Calculated properties

Formula	Symmetry	Case	Functional	Result
SnNbBa<sub>2</sub>O<sub>6</sub>	P4/mmm	-	SevenNet-l3i5 (machine-learned potential)	lowest optical phonon frequency at Γ (imaginary shown as negative) 74.30 cm^-1
Ga<sub>2</sub>Ag<sub>3</sub>Ni<sub>3</sub>	Pmmm	at the lattice parameters of Ni<sub>3</sub>Cu<sub>3</sub>Ga<sub>2</sub>	HSE	mean density of states in a window of roughly ±0.2 eV centred on E<sub>F</sub> 0.212 states/eV per atom; G<sub>H</sub> 94.69 GPa; VRH Young's modulus 257.6 GPa; ν<sub>VRH</sub> 0.360; polycrystalline longitudinal sound velocity 6.189 km s⁻¹; polycrystalline shear wave velocity 2.893 km s⁻¹
Ta<sub>5</sub>ZrB<sub>6</sub>	C2/m	biaxial ε<sub>∥</sub> = -2%, (001) plane	GGA-PBEsol	atomic volume 11.9 Å3/atom
C18H12N4	P-1	at 0.5 GPa	HSE06+D3(BJ)	effective mass of electrons 1.19 m_e
AlZnAgSc	F-43m	-	HSE	ΔH<sub>f</sub> -0.33 eV per atom
HfBi<sub>2</sub>Cu<sub>2</sub>O<sub>4</sub>SeS	Cmcm	-	GGA-PBEsol	effective mass of electrons 0.23 m_e
LaCaSe<sub>2</sub>	P4/mmm	biaxial ε<sub>∥</sub> = +0.75%, (001) plane	r2SCAN+SOC	mean density of states in a window of roughly ±0.2 eV centred on E<sub>F</sub> 0.356 states/eV per atom; average Fermi velocity 6.863 10⁵ m/s; E(ε) − E(0) 1.552 meV/atom; average in-plane stress (tensile positive) 1.176 GPa
ordered SrCaSi<sub>0.5</sub>Ge<sub>0.5</sub>	Imma	biaxial ε<sub>∥</sub> = -1.5%, (001) plane	HSE	atomic volume 31.1 Å3/atom